Calculated properties

With r2SCAN, we obtain for PtPdSi in I-4m2 (remark: doubtful) a density of states within about 0.2 eV of the Fermi level of 0.428 states/eV per atom and a mean Fermi velocity of 6.967 10⁵ m/s.

With PBE, we obtain for the (010) surface plane of TaNbAsP in Imm2 (film thickness 5.1 Å) a density of states within about 0.2 eV of the Fermi level of 0.881 states/eV per atom.

With r2SCAN, we obtain for the (100) surface plane of ZrTi2O in Cmmm (film thickness 11.7 Å) a density of states within about 0.2 eV of the Fermi level of 0.840 states/eV per atom.

With PBE+D3(BJ), we obtain for a nanosheet of silver nitrite in Imm2 (layer number N = 1) a mean distance to the nearest neighbour of 1.474 Å, a height between the outermost atoms of 2.146 Å, a lattice constant a of 3.207 Å and a lattice constant b of 4.921 Å.

Calculations on an As_Te center in zinc telluride in F-43m (6.25% As substitution) with LDA yield a theoretical widest gap near the Fermi level of 1.032 eV and a theoretical gap between filled and empty levels of 0.000 eV. As measured, undoped ZnTe (cubic, F-43m) has a band gap of 2.28 eV (300 K, direct).

With TPSS, we obtain for BaCaCu4O4 in I-4m2 a mean electron effective mass of 0.44 electron masses.

Calculations on a P_N center (site 3 of 3) in Ti6CN5 in P2/m (10% P substitution) with PBEsol yield a density of states within about 0.4 eV of the Fermi level of 0.382 states/eV per atom.

With PBE+D3(BJ), we obtain for a Br_Te center (site 2 of 2) in Ga8Te2Se5S in P3m1 (25% Br substitution) a lattice constant a of 3.819 Å, a lattice constant c of 32.09 Å, a mean distance from the doped site to its 3 nearest neighbours of 2.792 Å and a change in volume per atom of -1.325 %.

With r2SCAN, we obtain for wurtzite indium nitride a theoretical widest gap near the Fermi level of 0.221 eV and a theoretical gap between filled and empty levels of 0.000 eV. In the lab, InN (P63mc) shows a band gap of 0.7 eV (300 K, direct).

Calculations on the (110) surface plane of Pb4TeSSe2 in P4mm (film thickness 9.2 Å) with r2SCAN yield a theoretical smallest direct gap of 0.749 eV.

With PBEsol, we obtain for a neutral O interstitial in GaAlO3 in R-3 (40-atom cell, from the pure elements) a formation energy of 3.1 eV.

With PBEsol, we obtain for the (100) surface of SnSiO4 in Pmn21 (7.4 Å film) an ionization potential of 6.5 eV.